Within LAK on r2SCAN geometries, an In atom (bonded to 6 O; 3.91 Å from the defect) at interstitial H (charge +1; as a hydroxyl; nearest metals Zn at 2.4 Å, Zn at 2.5 Å, Zn at 2.6 Å, In at 2.7 Å and Zn at 2.9 Å) in amorphous InGaZnO4 (remark: such values missed their lab check, which had only other elements; a learned potential made the glass; includes a lasting rearrangement of the glass) is found to have a ¹¹⁵In C_Q of -168 MHz.